Within DFT-r2SCAN, the (11-1) surface of fergusonite LaNbO4 in C2/c (ending in O over La, from the bulk band edges) is found to have a valence band maximum below the vacuum level of 5.53 eV.

Within r²SCAN+rVV10 with HSE06 band edges, F on S's site in Sr2SnS4 in Ama2 (site 4b at 0.25 0.07 0.81) is found to have a full width at half maximum of the emission band at 300 K for hole capture at charge -1 of 0.51 eV.

Within r²SCAN with HSE06 band edges, O-site F in Li2GeO3 in Cmc21 (8b lattice site, (x, y, z) = (0.15, 0.18, 0.4), growth limit where this defect forms most easily) is found to have a formation energy E_f of the defect with charge +1 for a Fermi level at the top of the valence band of -2.25 eV, a formation energy E_f of the defect with charge 0 for a Fermi level at the top of the valence band of 1.96 eV and a formation energy E_f of the defect with charge -1 for a Fermi level at the top of the valence band of 5.84 eV.

Within r²SCAN with HSE06 band edges, a Sr antisite on the Ba site in ordered Ba0.75Sr0.25O in Cmmm (4f site at (0.25, 0.25, 0.5), at the chemical potential limit giving the lowest defect formation energy) (remark: Its formation energy is below zero at every Fermi level, so either the crystal takes up this defect in bulk, or a competing phase that would limit it isn't listed) is found to have a formation energy E_f of the defect with charge +2 for a Fermi level at the top of the valence band of 0.11 eV, a formation energy E_f of the defect with charge +1 for a Fermi level at the top of the valence band of -0.20 eV and a formation energy E_f of the defect with charge 0 for a Fermi level at the top of the valence band of -0.15 eV.